## W3SeS (Cmcm)
GFN1-xTB (tight binding) results
atomic volume: 16.9 A^3/atom